{"compound": "trihafnium tetranitride (Hf3N4)", "space_group": "#166", "system": "(11-20) surface plane, 5.1 Å film", "method": "DFT (r2SCAN)", "surface energy σ [J/m²]": 2.61}
{"compound": "HgZn4S3Te2", "space_group": "#160", "system": "(11-20) surface plane, 4.1 Å film", "method": "DFT (PBEsol)", "surface energy σ [J/m²]": 0.22}
{"compound": "indium tin selenide (In2SnSe)", "space_group": "#122", "system": "(110) surface plane, 4.5 Å film", "method": "WC", "remark": "doubtful: it includes the strain energy of another functional's geometry", "surface energy σ [J/m²]": 0.34}
{"compound": "Mn-Co-Ga compound MnCo3Ga2", "space_group": "#65", "system": "(010) surface plane, 17.8 Å film", "method": "hybrid DFT (HSE06)", "remark": "doubtful: it includes the strain energy of another functional's geometry", "surface energy σ [J/m²]": 0.90}
{"compound": "rutile germanium(IV) oxide", "system": "(100) surface plane, 11.1 Å film", "method": "DFT (PBEsol)", "surface energy σ [J/m²]": 1.05}
{"compound": "rubidium sodium phosphide (Rb2NaP)", "space_group": "#194", "system": "(10-10) surface plane, 9.1 Å film", "method": "hybrid DFT (HSE06)", "remark": "doubtful: it includes the strain energy of another functional's geometry", "surface energy σ [J/m²]": 0.31}
{"compound": "Nb-Mo compound NbMo2", "space_group": "#139", "system": "(110) surface plane, 6.7 Å film", "method": "HISS", "remark": "doubtful: it includes the strain energy of another functional's geometry", "surface energy σ [J/m²]": 3.41}
{"compound": "magnesium zinc oxide (Mg5ZnO6)", "space_group": "#115", "system": "(110) surface plane, 7.9 Å film", "method": "DFT (r2SCAN)", "surface energy σ [J/m²]": 1.11}
{"compound": "CdZn4S5", "space_group": "Imm2", "system": "(100) surface, 7.7 Å film", "method": "PET-OMAD-S (machine-learned potential)", "surface energy σ [J/m²]": 0.46}
{"compound": "Ca-Ti-Ir compound CaTi2Ir3", "space_group": "#123", "system": "(101) surface plane, 8.7 Å film", "method": "hybrid DFT (HSE06)", "remark": "doubtful: it includes the strain energy of another functional's geometry", "surface energy σ [J/m²]": 2.30}
{"compound": "titanium molybdenum nitride (Ti2Mo2N3)", "space_group": "#139", "system": "(100) surface plane, 8.4 Å film", "method": "SevenNet-l3i5 (machine-learned potential)", "surface energy σ [J/m²]": 1.37}
{"compound": "In2AlN2As", "space_group": "Imm2", "system": "(100) surface, 7.3 Å film", "method": "SevenNet-0 (machine-learned potential)", "surface energy σ [J/m²]": 0.56}
{"compound": "Ti2Ta", "space_group": "P6/mmm", "system": "(10-11) surface, 11.3 Å film", "method": "rev-vdW-DF2", "remark": "doubtful: it includes the strain energy of another functional's geometry", "surface energy σ [J/m²]": 2.28}
{"compound": "Ni-Au-Zn compound NiAu4Zn3", "space_group": "#123", "system": "(110) surface plane, 6.6 Å film", "method": "PET-OMat-S (machine-learned potential)", "surface energy σ [J/m²]": 0.79}
{"compound": "Ti-Ni-Sn compound Ti2Ni2Sn", "space_group": "#136", "system": "(100) surface plane, 10.1 Å film", "method": "DFT (r2SCAN)", "surface energy σ [J/m²]": 2.05}
{"compound": "K2MgGeS4", "space_group": "#121", "system": "(100) surface plane, 7.6 Å film", "method": "SevenNet-l3i5 (machine-learned potential)", "surface energy σ [J/m²]": 0.15}